r2SCAN predicts that the (110) Nb2 Ru3 Ti1 surface (P4/mmm) (10.7 Å thick) has a DOS within ~0.2 eV of EF of 0.803 states/eV per atom. PBEsol predicts that the (100) Co1 Rh1 surface (I4_1/amd) (3.6 Å thick) has an E_vac − EF of 4.9 eV. r2SCAN gives the (100) As1 Ca1 Mg1 Sb1 Sr1 surface (Cmc2_1) (9.0 Å thick) an electron affinity (EA) of 2.8 eV. HSE06 gives P substituting for S (site 5 of 7) in Cd2Zn5S7 (R3m) (1 in 21) a computed largest spacing between adjacent energy levels near the Fermi level of 2.377 eV and a computed HOMO-LUMO energy gap ΔEHL of 0.000 eV. optB88-vdW gives the (100) tetragonal Ba2CaReO6 surface (11.8 Å thick) an E_vac − EF of 3.1 eV. PBEsol gives the (010) zirconium monogermanide surface (Cmcm) (5.0 Å thick) a computed energy band gap of 0.0 eV. In the lab, bulk ZrGe (Pnma) shows a band gap of 0 eV (metallic, no gap). r2SCAN gives a neutral Cr vacancy in CuGaCr4S8 (F-43m) (28-atom cell) (remark: not the ground state) a net spin magnetic moment per cell of 18 μ_B and a highest spin moment of any atom of 2.867 μ_B. PBEsol predicts that neutral B at an interstitial site in Al1 Se8 V4 (F-43m) (vs. pure elements, 26 atoms/cell) has a defect formation enthalpy ΔHf of 1.6 eV. HSE03 gives substitutional Pd on the Pt site in Ba2 Pt1 Zn2 (C2/m) (sublattice concentration 1/6) a DOS within ~0.4 eV of EF of 0.588 states/eV per atom. PBEsol predicts that As2 K1 Na1 Pt1 (Cmcm) has an E_form of -0.4 eV atom⁻¹. PET-MAD-S 1.6 (machine-learned potential) gives Ag2 In5 Sr1 (Immm) a lowest zone-center optical phonon frequency (negative if imaginary) of 39.35 cm-1. rVV10 gives substitutional Ge on the Ga site in As1 Ga1 In1 Sb1 (Pmn2_1) (sublattice concentration 1/8) (remark: doubtful: it includes the strain energy of another functional's geometry) a ΔE_sub of 0.9 eV. HSE06 gives the (11-20) surface of LaPdGaAl (R3m) (4.2 Å film) (remark: doubtful: it includes the strain energy of another functional's geometry) a γ_surf of 1.3 J/m². PBEsol gives the (110) Al1 Fe1 Mn1 Mo1 surface (F-43m) (6.1 Å thick) a mean nearest-neighbour distance of 2.460 Å, a slab thickness between the outermost nuclei of 4.484 Å and a minimum distance between any two atoms of 2.401 Å. PBEsol predicts that Rb2HgGeSe4 (I-42m) has an elastic Debye temperature θD of 146.2 K. PBE0 predicts that a neutral missing O atom (site 2 of 3) in Ge1 K1 Na1 O3 (Pna2_1) (periodic cell with 48 atoms) has a computed largest spacing between adjacent energy levels near the Fermi level of 4.491 eV and a computed HOMO-LUMO energy gap ΔEHL of 4.491 eV.